Calculated properties

Cd2 Mg2 S1 Se3 [P3m1, No. 156] by PBEsol+D3(BJ) (remark: doubtful: it includes the strain energy of another functional's geometry) → ΔH$_{f}$ -0.86 eV atom⁻¹
Mn1 Ni1 O2 [Cmmm, No. 65], pressurized to 8 GPa by r2SCAN meta-GGA → frequency of the lowest Γ-point optical mode (negative values denote imaginary frequencies) 136.2 cm⁻¹
V$_{2}$GeC MAX phase by r2SCAN meta-GGA (remark: without LO-TO splitting) → ω$_{max}$(Γ) 667 cm⁻¹
Al1 Bi1 In1 P1 [P222$_{1}$, No. 17] by DFT-LDA → Hill shear modulus 25.87 GPa, E$_{VRH}$ 67.42 GPa, ν$_{VRH}$ 0.303, longitudinal sound velocity v$_{l}$ (polycrystalline) 3.974 km s⁻¹, polycrystalline transverse sound velocity 2.112 km s⁻¹, Debye temperature from elastic wave velocities 233.3 K